Simulation summary

Crystal & Space group & Case & Functional & Remark & Result \\
\hline
a-InGaZnO4 with 6.9 surface OH sites per nm² & - & band of the Mo-O stretch of O bonded to Ga and Mo (the lower in wavenumber of 2 such; one mode per cell) at the reacting site after the step O-MoO2Cl* + H2O → O-MoO2(OH)* + HCl (earlier: MoO2Cl2 binds at O-H and loses Cl as HCl), slab model with a cell area of 1.2 nm² & DFT-PBEsol & one small patch, and a learned potential made the glass; the product may have lower forms & mean length of the stretching bonds 1.829 Å \\
4H-SiC & - & Si_{C}-Ti_{Si} pair, 4H polytype, charge +3, spin 1/2, on the quasi-cubic site of C and the quasi-cubic site of Si, about Cs symmetry, nucleus: Si with 4 C at 1.81 to 1.93 Å, 1 Ti at 2.29 Å and 3 Si at 2.41 to 2.45 Å, part of the defect, 2.29 Å from the atom with the most spin & DFT-HSE06 & the ground state is unsure; the isotropic part lacks core polarization & principal ²⁹Si hyperfine value (smallest in size) 2.87 MHz; principal ²⁹Si hyperfine value (middle in size) 5.17 MHz; principal ²⁹Si hyperfine value (largest in size) 5.30 MHz \\
Si & - & Zn_{Si}-Li_{i} pair, charge 0, spin 1/2, about C1 symmetry, nucleus: Si with 3 Si at 2.33 to 2.37 Å, 1 Zn at 2.50 Å and 1 Li at 2.68 Å, with the most spin & DD-PBE0 on HSE06 geometries & probably depends on the cell's size; the isotropic part lacks core polarization & isotropic ²⁹Si hyperfine coupling a -53.4 MHz; axial ²⁹Si hyperfine coupling b (A∥ = a + 2b) -20.0 MHz \\
ZrSiO4 & I4_1/amd & La_{Zr}-V_{O} pair, most stable configuration of each charge state & DD-r2SCAN & not checked against measurements & relaxation volume (charge -1, Fermi level at the valence band top) 12.1 Å³; relaxation volume (charge -1, Fermi level at the conduction band bottom) 7.8 Å³; slope of the formation energy with tensile biaxial strain in the (001) plane (charge -1, Fermi level at the valence band top) -222 meV/%; slope of the formation energy with tensile strain under uniaxial stress along [100] (charge -1, Fermi level at the valence band top, minimum over orientations) -135 meV/%; slope of the formation energy with tensile strain under uniaxial stress along [100] (charge -1, Fermi level at the valence band top, maximum over orientations) -76 meV/% \\
tetragonal ZrO2 in P42/nmc with La at 3.12% and Sc at 3.12% of the cation sites and O vacancies at 1.56% of the O sites for charge neutrality & - & zero pressure, one Zr30LaScO63 SQS & r2SCAN+rVV10 & not checked against measurements & mean optical permittivity 5.05 \\
Ru & Fm-3m & [110] tensile deformation with full transverse and shear relaxation & DFT-r2SCAN & - & volume change (at 1% tensile strain) 0.5 %; volume change (at 2.5% tensile strain) 1.3 % \\
β-Si3N4(0001) passivated by 6.0 NH2 and 6.0 NH per nm² & - & etch step (*N)2(*NH)SiF + HF(g) + NH3(g) → (*N)2SiF2···*NH2 + NH3(g) (HF adding across the Si-N back bond (to *NH), with NH3 as the proton's relay), in-plane supercell area: 1.50 nm2 & transition-state theory on ωB97M-V//r2SCAN+rVV10 with a CCSD(T) cluster correction & r2SCAN+rVV10 missed its lab check on barriers & log10 of the rate constant of crossing the barrier in s⁻¹ (from the adsorbed state, 25 °C) -19.4; log10 of the rate constant of crossing the barrier in s⁻¹ (from the adsorbed state, 250 °C) -6.0; log10 of the rate constant of crossing the barrier in s⁻¹ (from the adsorbed state, 600 °C) 1.0 \\
indium zinc oxide (amorphous, 1 In per 3 Zn) & - & O atom (bonded to 4 Zn at 1.92 to 2.04 Å), pristine structure from quench run 6 & LAK on r2SCAN geometries & such values missed their lab check; a learned potential made the glass & quadrupole coupling C_Q of ¹⁷O -1.47 MHz \\
BN & F-43m & interstitial Hf (Hf_{i}) diffusion, path: the lowest for long-range travel, charge +2 & DFT-PBEsol & not checked against measurements & migration barrier 3.33 eV; migration volume (positive if pressure raises the barrier) -1.1 Å³; slope of the migration barrier with tensile biaxial strain in the (001) plane (minimum over orientations) -63 meV/%; slope of the migration barrier with tensile biaxial strain in the (001) plane (maximum over orientations) 96 meV/%; slope of the migration barrier with tensile strain under uniaxial stress along [110] (minimum over orientations) -138 meV/%; slope of the migration barrier with tensile strain under uniaxial stress along [110] (maximum over orientations) 84 meV/% \\
a-HfAl2O5 & - & reaction Al-O + H2 → Al-H + H-O of one molecule with one Al-O bond, product end of the path, representative 1.79 Å Al–O bond, Al with 4 O, departing O with 1 Al and 2 Hf at 120° and 128° to the bond & r2SCAN+rVV10 & a learned potential made the glass; other bonds change too; the attacked bond doesn't fully break & Bader charge of the attacked Al 2.48 e; Bader charge of the leaving O -1.41 e; Bader charge of the molecule's attacking H -0.76 e; Bader charge of the transferred H 0.64 e \\
monoclinic ZrO2 & - & Cl_{O}-Mg_{Zr} pair, charge 0, spin 1/2, on the O site with 3 Zr at a mean 2.09 Å, about C1 symmetry, nucleus: O with 3 Zr at 2.05 to 2.13 Å, 2.69 Å from the atom with the most spin & r2SCAN on HSE06 geometries & this charge is never the stable one; in a test radical the isotropic part was over 25% off the all-electron value & isotropic ¹⁷O hyperfine coupling a -8.21 MHz; axial ¹⁷O hyperfine coupling b (A∥ = a + 2b) -7.02 MHz \\
Ag & Fm-3m & free-standing 1.19 nm thick (111) film, 5 atomic layers, with 6.9 O atoms/nm² adsorbed in an ordered layer on the top face, 300 K, current along [1-21] & RPBE on rescaled r2SCAN geometries & not checked against measurements & ballistic conductance per width (Fermi level shifted by -0.2 eV) 8.84 G₀/nm; ballistic conductance per width (Fermi level shifted by -0.1 eV) 9.62 G₀/nm; ballistic conductance per width (Fermi level shifted by +0.1 eV) 10.4 G₀/nm; ballistic conductance per width (Fermi level shifted by +0.2 eV) 10.4 G₀/nm \\
2H-WS2 & P63/mmc & N on S's site next to N on S's site, 2H polytype, at the measured lattice, charge 0, Cs symmetry, local vibrational mode: the 2nd highest of 8, shared by the defect's N and N & DFT-r2SCAN & - & isotope shift of the harmonic wavenumber (¹⁵N in place of ¹⁴N at both of the defect's N) -19.9 cm-1 \\
OH-terminated α-Al2O3(1-102) with terminal and bridging OH densities of 4.1 and 4.1 nm⁻², respectively & - & surface Al atom (bonded to 5 O, and to Br of the adsorbate; 1.6 Å below the adsorbate-free surface's top heavy atom) beside reacted HBr (split into Br (on Al) and H (on O)), areal coverage of 0.82 per square nanometer & r2SCAN ΔSCF on r2SCAN+rVV10 geometries & its lab check passed, but had no case like this; its calibration, in a metal, may not carry over; other products may be lower & core-level Al 2p3/2 binding energy (from the vacuum level of the adsorbate-free surface, calibrated to one measured line) 79.33 eV \\
isolated Pt(ads) at step B (triangular microfacet) of Al(111) & - & - & r2SCAN+rVV10 & this method missed its lab check on metal adatoms; one such structure, met by chance & adsorption energy from the free atom, once it has entered or rearranged the surface -7.851 eV \\
near-interface oxygen vacancy in the a-Al2O3/SnO(001) stack & - & at a depth of 4.9 Å in amorphous Al2O3 from interface 2, 3-fold coordinated by Al & TASK & one site in one model; shallow levels aren't counted & stable charge across the gap of SnO 0.00 e \\
layered hexagonal phase of AlN containing calcium at 16.7% and silicon at 16.7% of the cation sites, constrained to stay flat & - & film constrained in plane to the (0001) net of the wurtzite phase, equibiaxial strain +1%, alloy modeled by one Al32Ca8Si8N48 SQS & r2SCAN+rVV10 & not checked against measurements & lattice constant a 3.212 Å; lattice constant c 4.606 Å \\
V_O with 2 added F near the a-HfO2/a-InGaZnO4 interface & - & d_int = 5.7 Å (in a-HfO2, from interface #1) & DFT-HSE06 & one site in one model; a lower structure may be missing; includes a wider rearrangement of the stack; not checked against measurements & binding energy (positive if bound) relative to 2 free F atoms (charge +2 before and after) 5.77 eV; binding energy (positive if bound) relative to 2 free F atoms (Fermi level at the VBM of amorphous InGaZnO4) 5.77 eV \\
gallium zinc oxide (amorphous, 5 Ga per 1 Zn) & - & O atom (bonded to 3 Ga; 3.37 Å from the defect) at an O vacancy holding one H (charge +1; as H on metal; the missing O was bonded to 2 Ga and 1 Zn; nearest metals Ga at 1.6 Å, Zn at 2.3 Å, Ga at 2.8 Å, Ga at 2.8 Å and Ga at 3.2 Å) & DFT-r2SCAN & such values missed their lab check; a learned potential made the glass & quadrupole coupling C_Q of ¹⁷O 4.32 MHz; field-gradient asymmetry η 0.84 \\
4H-SiC (P63mc) with Se on 1.56% of the C sites (7.6×10²⁰ cm⁻³) & - & periodic array of neutral dopants, site beside 4 Si (hexagonal), at the undoped r2SCAN lattice, site symmetry m, no spin-orbit coupling & DFT-r2SCAN & not checked against measurements; another form is close in energy, and other methods may prefer it; other states lie between the host-like edges & calculated gap between the doped cell's filled and empty bands (at the sampled k-points) 0.347 eV \\
Ga dangling bond (two Sb and one O neighbours) near the interface of Al2O3 on Ga-terminated GaSb(001) & - & 0.2 Å into the GaSb from interface 1, the upper cation-terminated (001) face of GaSb against Al2O3, total charge 0, reaction: Ga• + HF → Ga-F + H & LC-ωPBE & one path at one site in one model; an end point may not be fully relaxed; not checked against measurements & reaction energy from separated reactants to separated products 0.28 eV \\
fluorinated rutile GeO2(110), with 5.6 terminal F and 5.6 bridging F per nm² & - & recoil ejection of O from the surface, kick along the outward normal to the O atom, which has 3 O-Ge bonds to the surface and lies 1.85 Å below the highest atom, 1.07 nm² cell at 0 K & DFT-r2SCAN & not checked against measurements & frozen-atom removal energy (to take neutral O far away with every atom frozen) 7.83 eV \\
monoclinic HfO2 & P2_1/c & Nb_{Hf}-H_{i} pair, charge +1, spin 1/2, about C1 symmetry, nucleus: Hf with 7 O at 2.04 to 2.24 Å, 3.52 Å from the atom with the most spin & DD-PBE0 on HSE06 geometries & - & net spin on the atom (in its Voronoi cell) 0.003 electrons \\
wurtzite GaN & P63mc & Ca on Ga's site next to P on N's site, in its lowest form at each charge & DFT-HSE06 & the pair may not be bound; not checked against measurements & lowest principal value of the elastic dipole (positive if it expands the crystal) (charge -1, Fermi level at the valence band top) 24.8 eV; middle principal value of the elastic dipole (positive if it expands the crystal) (charge -1, Fermi level at the valence band top) 33.0 eV; highest principal value of the elastic dipole (positive if it expands the crystal) (charge -1, Fermi level at the valence band top) 33.0 eV \\
hexagonal La2O3 & P-3m1 & Ti on La's site, net spin 1 μB at charge 0 and 0 μB at charge -1, in a metastable form at charge 0 & HISS & the spin is unsure; a lower electronic state was found; one vibration describes it poorly; such values missed their lab check & Huang Rhys factor (charge 0, from the geometry of charge -1) 42; effective phonon energy (charge 0, along the 0/-1 configuration coordinate) 26 meV; Huang Rhys factor (charge -1, from the geometry of charge 0) 77; effective phonon energy (charge -1, along the 0/-1 configuration coordinate) 19 meV \\
indium gallium oxide (amorphous, 2 In per 1 Ga) & - & O atom (neighbours Ga at 1.95 Å (which has 5 O), In at 2.11 Å (5 O), Ga at 2.17 Å (4 O), In at 2.26 Å (6 O); 2.43 Å from the defect) at an O vacancy with one H 2.8 Å away (charge -1; as H on metal; the missing O was bonded to 2 In and 2 Ga; the metals nearest to the vacant site are In at 1.8 Å, Ga at 1.9 Å, In at 2.2 Å, Ga at 2.5 Å and Ga at 3.6 Å) & r2SCAN ΔSCF & not checked against measurements; a learned potential made the glass; metals trap two of the electrons, and in HSE06 such forms are almost never as stable as charge +1; includes a lasting rearrangement of the glass; without the cell's charged background, about 0.2 eV higher per unit of positive charge & core-level O 1s binding-energy shift (relative to its element's mean in the defect-free film) -0.19 eV \\
distorted form of the adsorbate-free c-TaN(100) surface & - & surface Ta atom (bonded to 5 N, and to Sn of the adsorbate; 0.7 Å below the adsorbate-free surface's top heavy atom) beside reacted Sn(NMe2)4 (split into C6H18N3Sn (on Ta) and C2H6N (on Ta)), areal coverage of 0.65 per square nanometer & PBEsol ΔSCF on r2SCAN+rVV10 geometries & its lab check passed, but had no case like this; the thin slab distorts; the surface is metastable, as it has a lower form; the slab is probably too thin, so it may be 0.4 eV off; other products may be lower & core-level Ta 4f7/2 binding-energy shift (relative to the substrate's own line) -0.28 eV \\
ZrSi & Cmcm & N_{i}-V_{Zr} pair & RPBE & not checked against measurements & formation energy relative to that of N's most stable site (extreme Zr-rich limit, where a native defect costs no energy) 5.90 eV; formation energy relative to that of N's most stable site (extreme Si-rich limit, where a native defect costs no energy) 0.28 eV; formation energy relative to that of N's most stable site (chemical potentials midway between their two extremes) 2.39 eV \\
aqueous conversion of [Co(C3H4N2)(H2O)5]³⁺ (octahedral, singlet, ligand bound by 1 ring N, protonated at ring N) to [Co(C3H4N2)(H2O)5]³⁺ (octahedral, quintet, ligand bound by 1 ring N, protonated at ring N) & - & ligand, in any protonation state: imidazole & ωB97M-V/SMD//B3LYP-D4 with 12 explicit outer waters and a learned potential's vibrations & not checked against measurements; unsure by about 10 kJ/mol; a species may have a lower form & standard Gibbs energy change at 25 °C 62.0 kJ/mol \\
TiTaN2 & I41/amd & Zn migration by the vacancy mechanism, an ordered alloy, on N's site, paired with a vacancy of N & optB86b-vdW on r2SCAN geometries & the same calculation in r2SCAN missed its lab check & activation energy of diffusion at a fixed vacancy concentration 2.09 eV \\
α-cristobalite SiO2(101) with 4.9 single silanols per nm² & - & band of the O-H stretch of OH bonded to Hf and Si (one mode per cell) at the reacting site after the step O-HfCl3* + MeNH2 → O-HfCl2(NHMe)* + HCl (earlier: HfCl4 binds at O-H and loses Cl as HCl), 1.6 nm² cell & DFT-PBEsol & not checked against measurements; another conformer than in r2SCAN+rVV10; the product may have lower forms; rough, from few k-points & infrared intensity (per cell, summed over both in-plane directions) 180 km/mol \\
polar Pca2_1 Hf0.5Zr0.5O2(001) slab between two RuAl(110) electrodes held at the same potential & - & 8 cation planes thick, ordered alloy, CsCl-type RuAl strained to fit the film, abrupt single-domain model, polarization counted from cubic fluorite, with 1/2 O removed for each outermost cation at its top interface, polarized away from the top interface & LDA on r2SCAN+rVV10 geometries & not checked against measurements & out-of-plane electric field in the film (negative if it opposes the polarization) 2.1 MV/cm \\